With r2SCAN+rVV10, we obtain for a-Si$_{0.66}$La$_{0.17}$Y$_{0.17}$O$_{1.073}$N$_{0.505}$ (remark: a learned potential made the glass) a mass per unit volume of 3.912 g/cm³, an elastic modulus (E) of 104 GPa, a mean number of nearest neighbours around a cation of 4.92, a mean bond length ⟨d⟩ of 2.035 Å and a formation energy E$_{f}$ of -2.64 eV/atom.

With r2SCAN+rVV10, we obtain for a-Ge$_{12}$Sb$_{19}$Te$_{28}$Se$_{41}$ (remark: a learned potential made the glass) a mass per unit volume of 5.098 g/cm³, an elastic modulus (E) of 17.4 GPa, an average coordination number of 2.51, a mean bond length ⟨d⟩ of 2.612 Å and a formation energy E$_{f}$ of -0.103 eV/atom.

Calculations on amorphous 30.8Al$_{2}$O$_{3}$·46.2HfO$_{2}$·23.1Ta$_{2}$O$_{5}$ with r2SCAN+rVV10 (remark: a learned potential made the glass) yield a mass per unit volume of 6.999 g/cm³, an elastic modulus (E) of 125 GPa, a mean number of nearest neighbours around a cation of 5.52, a mean bond length ⟨d⟩ of 1.971 Å and a formation energy E$_{f}$ of -3.30 eV/atom.

With r2SCAN, we obtain for amorphous 56.2SnO$_{2}$·35.7ZnO·8.1In$_{2}$O$_{3}$ (remark: a learned potential made the glass) a dielectric constant κ (static) of 15.0.